YHfZr6Cu4 (I4mm) by HSEsol → N(E) within ~0.4 eV of EF 0.450 states/eV per atom
Nb3Co8Zn (P3m1) by DFT-HSE06 → N(E) within ~0.4 eV of EF 0.429 states/eV per atom, electron spin polarization in an energy window around EF -10.38 %, largest atomic spin magnetic moment 2.174 μ_B
Ba5V5O14 (P-3m1) by DFT-r2SCAN → N(E) within ~0.4 eV of EF 0.267 states/eV per atom, electron spin polarization in an energy window around EF 96.79 %, largest atomic spin magnetic moment 2.008 μ_B
HfZr2PdNi3P4 (Pm) by DFT-PBEsol → N(E) within ~0.4 eV of EF 0.343 states/eV per atom
BaScP2O8 (P-3m1) by PBEsol+SOC → N(E) within ~0.4 eV of EF 0.659 states/eV per atom
RuCo3NiAg3 (P1), P1 order with 40% unlike pairs by DFT-PBEsol → N(E) within ~0.4 eV of EF 1.022 states/eV per atom, electron spin polarization in an energy window around EF -47.09 %, largest atomic spin magnetic moment 1.784 μ_B
Hf3ZrSe3Te5 (P3m1), at 1 GPa by r2SCAN+D3(BJ) → N(E) within ~0.4 eV of EF 0.198 states/eV per atom
Ga5Al3N7As (P3m1) by TASK → N(E) within ~0.4 eV of EF 0.069 states/eV per atom
Ti2Se3Te (P-6m2), -2.4% [0001] uniaxial strain by HSE06+D3(BJ) → N(E) within ~0.4 eV of EF 0.276 states/eV per atom
Nb2AsP (Cm), +1.5% [001] uniaxial strain by DFT-PBEsol → N(E) within ~0.4 eV of EF 0.275 states/eV per atom, energy difference ΔE with respect to the unstrained lattice 2.400 meV/atom, uniaxial normal stress (compression negative) 3.207 GPa
ZrMn6GaSn5 (P-6m2), with the lattice vectors of ZrMn6GaPb5 by DFT-HSE06 → N(E) within ~0.4 eV of EF 0.383 states/eV per atom, electron spin polarization in an energy window around EF -18.37 %, largest atomic spin magnetic moment 4.289 μ_B
V2MoSe6 (P1), P1 ordering by HSEsol → N(E) within ~0.4 eV of EF 0.217 states/eV per atom
Mn3Al5 (Cmmm), -0.75% biaxial strain in the (001) plane by DFT-r2SCAN → N(E) within ~0.4 eV of EF 0.368 states/eV per atom, largest atomic spin magnetic moment 2.986 μ_B
Hf2S2TeSe (Imm2), with the lattice vectors of Re2S2TeSe by DFT-PBEsol → N(E) within ~0.4 eV of EF 0.264 states/eV per atom
HfSn3S6Te2 (P3m1) by rSCAN → N(E) within ~0.4 eV of EF 0.180 states/eV per atom
Hf4CoP (P4/mcc) by LAK → N(E) within ~0.4 eV of EF 0.810 states/eV per atom